Computed values

| crystal | case | theory | intrinsic atomic orbital charge on B [e] | intrinsic atomic orbital charge on the citrate ligand [e] | intrinsic atomic orbital charge on the hydroxide ligand [e] | intrinsic atomic orbital charge on the water ligand [e] | intrinsic atomic orbital charge on the most positive H [e] |
|---|---|---|---|---|---|---|---|
| aqueous [B(C6H6O7)(OH)(H2O)] | tetrahedral, singlet, ligand bound by 1 alcohol O and 1 carboxyl O, protonated at carboxyl O ×2; ligand, in any protonation state: citrate | ωB97M-V/SMD//B3LYP-D4 with no outer waters | 0.93 | -0.86 | -0.35 | 0.28 | 0.454 |